DFT results

4H-carborundum, Ti-S pair (Ti(Si)–S(C)), 4H polytype, charge +1, Cs but nearly C3v symmetry, atom: the defect's S, with 3 Si and 1 Ti as neighbours by HSE06 at r2SCAN's lattice => Einstein frequency along the stiffest axis (all other atoms fixed) 409 1/cm
hexagonal gallium mononitride, N-Fe pair (N(i)–Fe(Ga)), charge 0, Cs symmetry, atom: the defect's N, with 1 N, 1 Fe and 1 Ga as neighbours by r²SCAN => Einstein frequency along the stiffest axis (all other atoms fixed) 1038 1/cm, ν̃_E (intermediate-stiffness axis, all other atoms fixed) 727 1/cm, Einstein wavenumber along the softest principal axis (all other atoms fixed) 233 1/cm